DFT results

Crystal, Space group, System, Theory, Remark, Result
the gas-phase dissociative ionization e⁻ + IrF3(OH) → IrF3⁺ + OH + 2 e⁻, -, -, PBE0-D3(BJ)//ωB97X-D3(BJ), "not checked against measurements; includes a large, rough spin-orbit shift; a ground state's spin is unsure", reaction threshold energy from thermochemistry at 0 K 14.01 eV
α-quartz SiO2, P3221, "Hf on Si's site next to a vacancy of O, net spin 1 μB at charge +1 and 0 μB at charge 0", r²SCAN, one charge is never the lowest (negative U); such values missed their lab check, "PL FWHM (0 K, electron capture, initial charge +1) 0.69 eV"
gas-phase proton-transfer reaction AlCl3 + HI → AlCl2I + HCl, -, -, transition-state theory with Eckart tunneling on ωB97M-V//ωB97X-D3(BJ), this method missed its lab check on rates, log10 k_HPL at 100 °C (k in cm³/molecule/s) -14.1; log10 k_HPL at 200 °C (k in cm³/molecule/s) -13.8; log10 k_HPL at 300 °C (k in cm³/molecule/s) -13.6; log10 k_HPL at 400 °C (k in cm³/molecule/s) -13.5
"Hf0.5Zr0.5O2 in the polar orthorhombic Pca2_1 structure with Y replacing 6.25% and Ti replacing 3.12% of the cations, charge-balanced by vacancies on 1.56% of the O sites", -, "cell relaxed to zero stress, single Zr15Hf14Y2TiO63 SQS, all units switched together via the tetragonal structure", r2SCAN+rVV10, not checked against measurements, "ferroelectric switching barrier 33.7 meV per formula unit; energy of the polarization-reversed state with respect to the starting state, for a fixed dopant arrangement 2.6 meV per formula unit; Ps = ΔP/2 along the c axis 48.4 μC/cm2"
amorphous InGaZnO_x (In/Ga/Zn molar ratio 4/1/1), -, "In atom (neighbours O at 2.07, 2.17, 2.21 and 2.24 Å; nearest metal Zn at 2.91 Å; 2.64 Å from the defect) with the most spin in its sphere at an O vacancy (charge +1; the missing O was bonded to 3 In and 2 Zn; nearest metals In at 2.4 Å, Zn at 2.4 Å, In at 2.5 Å, Zn at 2.5 Å and In at 2.6 Å)", LAK on r2SCAN geometries, not checked against measurements; a learned potential made the glass; it may ionize in a larger cell; the isotropic part lacks core polarization; this form is never the stable one in HSE06, ¹¹⁵In Fermi contact hyperfine coupling 3921 MHz; ¹¹⁵In A-tensor principal value (smallest by absolute value) 3844 MHz; ¹¹⁵In hyperfine coupling tensor principal component (intermediate in magnitude) 3849 MHz; largest-magnitude eigenvalue of the In-115 hyperfine matrix 4070 MHz
H-passivated Si(001)-2×1, -, "reaction SiH3CH3(g) + H* → SiH2CH3* + H2(g) (exchange with a surface group; the two bonds swap partners) at a surface Ge atom next to Si, A_cell = 2.36 nm²", rev-vdW-DF2//r2SCAN+rVV10, not checked against measurements, "activation energy Ea measured from the adsorbed state 1.83 eV; saddle-point energy relative to the reactant asymptote 1.57 eV; overall barrier Eb (biggest climb from any state to a downstream state, up to and including desorption) 1.83 eV"
amorphous Al2O3 with 7.2 OH per 100 Å² of surface, -, "tetrakis(dimethylamido)molybdenum adsorbed on a full inhibitor layer of (dimethylamino)trimethylsilane (bound by SiMe3(NMe2) + H* → SiC3H9* + C2H7N; 2.7 per nm²), lateral cell area 1.11 nm², under 10 Pa of gas", transition-state theory on rev-vdW-DF2//r2SCAN+rVV10, not checked against measurements; one patch of a glass that a learned potential made; the slab has a lower form; with estimated vibrations, "log10 of the equilibrium site occupancy (fraction of sites) by the intact molecule at 250 °C, neglecting reactions -9.8"
Al/Ni-terminated NiAl(110) with adsorbed HI, -, -, r2SCAN+rVV10//rev-vdW-DF2, "the same calculation in rev-vdW-DF2 missed its lab check; some starts fell apart, so it may be short-lived", adsorption energy E_ads (negative = bound) -0.37 eV
clean Ru(0001) surface, -, "reaction Ti(NMe2)4 → C8H23N4Ti* + H* (by C-H scission; Ti(NMe2)4 = tetrakis(dimethylamido)titanium) at a full inhibitor layer of (dimethylamino)trimethylsilane (bound by SiMe3(NMe2) → SiC5H14N* + ½ H2; 1.9 per nm²), less one molecule per cell,, lateral cell area 1.57 nm², under 10 Pa of gas", transition-state theory on optB88-vdW//r2SCAN+rVV10, "not checked against measurements; an unconfirmed saddle; the inhibitors move aside, over an unknown barrier; with estimated vibrations", log10 of the backward rate constant (s⁻¹) at 250 °C 4.2; log10 of the probability of reaction per gas-surface collision at 250 °C 0.0
(100)-oriented freestanding β-Ga2O3 (C2/m) film 6 cation layers thick, -, "indexed on a 12.2 × 3.0 × 5.8 Å cell, 2×1 cell, with 1 × (O replaced by 2 F) on each face per 35 Å² cell", r2SCAN+rVV10, not checked against measurements, "mean cation Bader charge QB in cation layer 1 from the surface, averaged over the upper and lower faces 1.97 e; mean cation Bader charge QB in cation layer 2 from the surface, averaged over the upper and lower faces 1.95 e; mean cation Bader charge QB in cation layer 3 from the surface, averaged over the upper and lower faces 1.96 e"
amorphous InGaZnO_x (In/Ga/Zn molar ratio 2/1/1), -, "O atom (bonded to 3 In and 1 Ga at 1.92 to 2.27 Å), melt-quench model no. 5, without defects", HSE06 on r2SCAN geometries, such values missed their lab check; a learned potential made the glass, ¹⁷O QCC (C_Q) 3.77 MHz
reactant complex of the gas-phase oxidative addition Ir(hfac)(CO) + NH3 → IrH(hfac)(NH2)(CO), -, singlet; hfac: hexafluoroacetylacetonate, r2SCAN-D4//ωB97X-D3(BJ), not checked against measurements, enthalpy change from the free reactants at 298 K -222.3 kJ mol⁻¹
wurtzite gallium mononitride, "P6_3mc, no. 186", "point defect Sr(Ga), energetically preferred configuration in each charge state", DD-r2SCAN, not checked against measurements, (1+/0) defect level above the top of the valence band 0.55 eV; pressure coefficient of the (+1/0) charge transition level with respect to the valence band edge -5 meV/GPa; pressure coefficient of EC − ε(+1/0) 43 meV/GPa
"Hf substituting for Zn, with H added, near the a-Al2O3/a-InGaZn4O7 interface", -, 2.3 Å into the a-InGaZn4O7 from interface 1, r²SCAN, one site in one model; one charge is only metastable; the same calculation in HSE06 missed its lab check, (+3/+2) charge transition level above the a-InGaZn4O7 VBM 3.85 eV; (+2/+1) charge transition level above the a-InGaZn4O7 VBM -1.00 eV
reactant complex of the gas-phase abstraction MoH2Cp2 + NH2 → MoHCp2 + NH3, -, calculated as a doublet, ωB97M-V//ωB97X-D3(BJ), not checked against measurements, enthalpy change from the free reactants at 298 K -14.4 kJ mol⁻¹
clean RuAl(110), -, "C atom (in C8H12Pt; bonded to H and 2 C, and to Ru of the surface; C-C 1.46 to 1.47 Å, C-surface Ru 2.16 Å) of reacted Pt(MeCp)Me3 (split into C8H12Pt (on Al and Ru), CH3 (on Al and Ru) and H (on Ru)), θ = 1.00 nm⁻²", r2SCAN+rVV10, other products may be lower, bonded C–H distance 1.19 Å; vertical offset Δz from the highest non-H atom of the pre-adsorption surface 2.0 Å
reaction InFCl⁺(g) → InF⁺(g) + Cl(g), -, -, ωB97M-V//ωB97X-D3(BJ), not checked against measurements, ΔE_diss(0 K) 3.25 eV
monoclinic indium gallium zinc oxide, "P2/m, no. 10", "Sn(Ga)-O(i), Ga/Zn row ordering, q = -1", r²SCAN, such values missed their lab check, "initial-state O 1s core-level shift (CLS) in binding energy vs. pristine bulk, mean over 2 atoms 3.1 Å from the defect centre -0.54 eV; initial-state ΔBE(O 1s) vs. defect-free crystal (single atom at r = 3.3 Å from defect center) -1.05 eV; initial-state ΔBE(O 1s) vs. defect-free crystal (single atom at r = 4.4 Å from defect center) -0.84 eV; initial-state ΔBE(O 1s) vs. defect-free crystal (single atom at r = 5.5 Å from defect center) -0.87 eV"
solid Rh(C12H21Si)(C2H4)2 (C12H21Si has SMILES Cc1c(C)c([Si](C)(C)C)[c-](C)c1C), -, "molecular crystal, SG P-1, 2 f.u./primitive cell", rev-vdW-DF2, -, mean bond length ⟨d(Rh–C)⟩ 2.193 Å; shortest H···H contact between neighboring molecules 2.06 Å; min. intermol. C-H dist. 2.80 Å; shortest C···C contact between neighboring molecules 3.47 Å; min. intermol. Rh-C dist. 4.31 Å
"silicon-doped tetragonal ZrO2 (P42/nmc) at 12.5% cation substitution, dopants stacked in consecutive adjacent cation planes normal to the polar structure's c axis", -, "Zr28Si4O64 supercell, zero stress", HSE06, "not checked against measurements; the tetragonal cell is distorted, and is tetragonal only on average", shortest axis of the pseudocubic unit cell 5.012 Å; median of the three pseudocubic lattice parameters 5.030 Å; longest edge of the pseudocubic cell 5.235 Å
"H/Si(001)-(2×1), H-covered everywhere but the reaction site", -, "reaction SiH2Cl2(g) → SiH2Cl* + Cl* (dissociative adsorption; SiH2Cl goes to the C atom and Cl to the Si atom) at the two atoms of one dimer (bare Si and bare C), in-plane supercell area 2.36 nm²", transition-state theory on ωB97M-V//r2SCAN+rVV10, r2SCAN+rVV10 missed its lab check on barriers, log10 k_ads→TS (k in s⁻¹) at 800 °C 11.6; log10 k_ads→TS (k in s⁻¹) at 1000 °C 11.7
a parallel bilayer of MoS2 in AbA AbA stacking, -, "under a vertical pressure of 4 GPa, sites lettered from the bottom, anions in capitals", rev-vdW-DF2, not checked against measurements; sensitive to the choice of valence shells, total energy (enthalpy under pressure) referenced to AbA BcB stacking 198.95 meV per unit cell; spacing of the atomic planes bounding the van der Waals gap 3.281 Å
gas-phase reaction SrCp2 + HF → SrCpF + CpH, -, -, PBE0-D3(BJ), not checked against measurements; the saddle lies below the separated products; the reactants first form a complex; the barrier from the reactants' complex may be much higher, "one-step enthalpic barrier at 298 K, measured from the isolated reactants -42.9 kJ mol⁻¹; entropy change from separated reactants to the transition state of one step (298 K, 1 bar) -131 J/(mol K)"
vapor-phase conversion of SiBr4 and AlH(CH3)2 into SiHBr3 and Al(CH3)2Br by exchange of ligands, -, -, PBE0-D3(BJ)//ωB97X-D3(BJ), not checked against measurements, enthalpy of the singlet transition state for step 1 of 2 relative to the separated reactants at 298 K -12.7 kJ mol⁻¹